We ran r²SCAN on C-type RhP3O9 (space group Cc) and found that its electron effective mass along b is 15 m_0, its electron effective mass m* along a direction tilted 6° from the reciprocal axis a* is 19 m_0 and its m_e* at 6° from c is 36 m_0. We ran r²SCAN on CoRhPt (space group C2/m) and found that its Co–Co nearest-neighbor distance is 2.52 Å, its nearest-neighbour Co–Rh distance is 2.54 Å and its nearest-neighbour Co–Pt distance is 2.61 Å. We ran r²SCAN on SnGa3Ba2 (space group Pmm2) and found that its Sn 5s orbital occupancy per atom is 1.3, its centroid of the occupied Sn 5s PDOS (E_F = 0) is -7.58 eV, its Sn 5p orbital occupancy per atom is 3.2 and its centroid of the occupied Sn 5p PDOS (E_F = 0) is -2.31 eV. When GaCo3Fe2 (space group P-3m1) is calculated with r²SCAN, the Ga 4p orbital occupancy per atom is 2.8 and the centroid of the occupied Ga 4p PDOS (E_F = 0) is -4.03 eV.